Simulation summary

Formula, Theory, Remark, Result
"YIr₂(110)/Sb₂S₃(101) junction, fit 2", r2SCAN+rVV10, -, shortest distance across 2.21 Å; interface dipole -0.638 eV
HfSe₂(0001)/hexagonal GaN(0001)A junction, r2SCAN+rVV10, -, work of separation 0.853 J/m²; shortest distance across 1.88 Å; interface dipole 0.800 eV
Zr₉S₂(110)/Ca₃GeO(100) junction, r2SCAN+rVV10, -, shortest distance across 2.21 Å; interface dipole 1.58 eV
"MoP(0001)/BiGaO₃(001) junction, fit 2", r2SCAN+rVV10, this method failed a lab check: work of separation, work of separation 2.11 J/m²